DFT results

Compound & Symmetry & Case & Method & Computed band gap [eV] & experimental value \\
\hline
tetragonal Ag2CuSnSe4(100) & I-42m & 8.5 Å thin film & BEEF-vdW & 0.00 & - \\
monoclinic Au2Ag7Ga2 & C2/m & - & HSEsol & 0.00 & - \\
Co3Pd & I4/mmm & - & PBEsol+DMFT & 0.00 & - \\
monoclinic HfTa2SnSe8 & P2/m & - & LDA & 0.00 & - \\
trigonal MgCd2S3(10-10) & P-3m1 & 13.1 Å thin film & HSE06 & 2.03 & - \\
orthorhombic TaIr5(100) & Cmmm & 7.7 Å thin film & HSE06 & 0.00 & - \\
monoclinic TaMo2Se6 & Cm & 2D sheet, number of layers: 2 & HSE06+D3(BJ) & 0.00 & - \\
tetragonal PtHg(110) & P4/mmm & 12.6 Å thin film & r2SCAN & 0.00 & - \\
MgAg3Ga3 & - & (10-11) slab, roughly 13 angstroms thick, using the ordered phase's crystallographic axes & HSE06 & 0.00 & - \\
YIn2GaAl3N7 & Cm & - & vdW-DF & 1.65 & - \\
Ba2SrZn & P4mm & (110) surface, 5.7 Å film & r2SCAN & 0.00 & - \\
Fe4Al3 & - & (001) slab, approximately 10 Å thick, {100} in cubic notation, with indium replacing the outermost aluminum & WC & 0.00 & - \\
tetragonal Zr2TiNb2N5 & I4mm & - & PBEsol & 0.00 & - \\
tetragonal Sc2Zn(100) & I4/mmm & 9.8 Å thin film & HSE06 & 0.00 & - \\
tetragonal Ti4CrGe3(101) & I4/mcm & 4.4 Å thin film & HSE12s & 0.00 & - \\
ReO3-type calcium hexafluorozirconate(001) & - & 12.8 Å thin film & N12 & 6.61 & - \\
triclinic Mo2RuTe4 & P-1 & - & PBEsol & 0.00 & - \\
monoclinic Al3GaS4Se2 & Cm & - & DSH & 4.36 & - \\
monoclinic Mg3Hf2TaN6 & C2/m & - & PBEsol & 0.00 & - \\
Ir3CuZn4 & I4/mmm & (100) surface, 4.2 Å film & PBEsol & 0.00 & - \\
monoclinic Ge3Si3N8 & Cc & - & revPBE0 & 5.62 & - \\
rhombohedral BiAs3 & R-3m & - & v2-sregTM & 0.00 & - \\
monoclinic In3BiSb2S6 & Cm & - & GW (G0W0 from HSE06) & 0.89 & - \\
tetragonal Zn2TeSe & P4mm & - & DD-PBE0 & 1.82 & ZnSe0.5Te0.5 (alloy, F-43m): band gap = 2.3 eV \\